First-principles data

| Compound | Symmetry | Theory | Bulk modulus [GPa] |
|---|---|---|---|
| In2Au4SbBi | Fmmm, #69 | DFT (PBEsol) | 82 |
| CsRbLiAlH6 | P3m1, #156 | DFT (PBEsol) | 20 |
| RbCdAsBr3Cl3 | P1, #1 | PET-OMAD-S (machine-learned potential) | 14 |
| ordered W0.25Mo0.75Ru | P-6m2, #187 | DFT (PBEsol) | 309 |